First-principles data

| Compound | Method | Remark | Electron barrier [eV] | Hole barrier [eV] |
|---|---|---|---|---|
| I4/mcm CoSn2(101) on Pnnm PtO2(110) | r2SCAN+rVV10 with HSE06 band edges | this method failed a lab check: a barrier's change between two metals on one substrate | 1.02 | 1.10 |